Simulation summary

Task: estimate the HSE06 result for tetragonal Ir2CoNiGe8 [I4/mmm].
Answer: calculated band-gap energy 0.00 eV

Task: estimate the r2SCAN result for monoclinic BaSrBi2O2Te3 [Cm].
Answer: lowest optical-branch frequency at the BZ center (negative for an imaginary mode) 42.78 cm-1

Q: What does PBEsol give for cubic Si4C3Ge [P-43m] (biaxially strained by +1.5% in the (001) plane) (remark: doubtful)?
A: The basal-plane ρ_e-ph at 300 K is 41.45 μΩ-cm, the ρ_ph(300 K) along c is 43.17 μΩ-cm, the dimensionless electron–phonon coupling λ_el-ph is 0.214 and the electron mean free path (EMFP) at 300 K is 14.03 nm.

Task: estimate the r2SCAN result for tetragonal BaSr3Pd [I4mm].
Answer: cell volume per atom 47.9 Å³/atom

Task: estimate the PBEsol result for GaAlSb2 [R3m].
Answer: cell volume per atom 29.0 Å³/atom

Task: estimate the PBEsol result for rhombohedral In6GaAlSb8 [R3m].
Answer: E_f -0.07 eV per atom

Q: What does LDA give for CsKMg2SbAs [Imm2]?
A: The cell volume per atom is 30.2 Å³/atom.

Task: estimate the Stillinger-Weber (force field) result for orthorhombic Zn6STe5 [C222].
Answer: lowest optical-branch frequency at the BZ center (negative for an imaginary mode) 72.42 cm-1